Computed values

compound	system	method	remark	quadrupole coupling C_Q of ¹⁷O [MHz]	field-gradient asymmetry η
amorphous InGaZnO4 of low density (4.75 g/cm³)	O atom (neighbours Ga at 1.79 Å (which has 4 O), In at 2.09 Å (5 O), In at 2.21 Å (4 O); 2.82 Å from the defect) at an O vacancy (charge 0; the missing O was bonded to 1 In, 1 Ga and 1 Zn; nearest metals In at 1.5 Å, Zn at 1.7 Å, Ga at 2.7 Å, Zn at 2.9 Å and Zn at 3.5 Å)	r²SCAN	such values missed their lab check; a learned potential made the glass; includes a lasting rearrangement of the glass	4.54	0.57